Calculated properties

We ran DFT-HSE06 on hexagonal calcium cadmium oxide CaCd7O8 (P-6m2, #187) and found that its formation energy is -1.27 eV/atom. When the (131) facet of monoclinic barium gadolinium chloride BaGdCl5 (C2/c, #15) is calculated with DFT-r2SCAN, the surface energy is 0.30 J/m2. When tetragonal zinc indium gallium selenide ZnInGaSe4 (I-4, #82) is calculated with r2SCANh, of the electrons alone, at long wavelengths, the birefringence is 0.018 and the refractive index is 2.507. When monoclinic calcium scandium oxide Ca5ScO6 (C2/m, #12) is calculated with DFT-r2SCAN, the shear modulus is 89 GPa and the Young's modulus is 216 GPa. We ran DFT-r2SCAN on the (11-3) facet of monoclinic Li-Mg-Ag compound LiMgAg3 (P21/m, #11) and found that its work function is 3.87 eV. We ran DFT-r2SCAN on rhombohedral titanium vanadium carbide TiV2C2 (R-3m, #166) and found that its bulk modulus is 237 GPa. When beta-Ag3VO4 is calculated with DFT-r2SCAN, the density is 6.01 g/cm³, the energy above competing phases is 37 meV/atom and the cohesive energy is 4.29 eV/atom. We ran Boltzmann equation in r2SCAN on orthorhombic lead gallium sulfide Pb2Ga2S5 (Pna21, #33) and found that its share of the lattice thermal conductivity that is tunnelling between modes at 300 K by the Boltzmann equation in r2SCAN is 18.04 %, its ratio of the lattice thermal conductivity in r2SCAN at 300 K in the best direction to that in the worst is 1.45, its lattice thermal conductivity in r2SCAN at 300 K in the worst direction is 0.74 W/(m K), its mean width of the phonons, as a share of their frequency, in r2SCAN at 300 K is 2.9 % and its mean lattice thermal conductivity at 300 K by the Boltzmann equation in r2SCAN is 0.93 W/(m K).